Simulation summary

formula & system & method & remark & axial ⁹¹Zr hyperfine coupling b (A∥ = a + 2b) [MHz] \\
\hline
baddeleyite (zirconia) & N in an interstitial position (Nᵢ), charge +2, spin 1/2, about C1 symmetry, nucleus: Zr with 7 O at 2.02 to 2.26 Å and 1 N at 2.61 Å, 2.61 Å from the atom with the most spin & r2SCAN on HSE06 geometries & the isotropic part lacks core polarization; in a test radical the isotropic part was over 25% off the all-electron value & -0.95 \\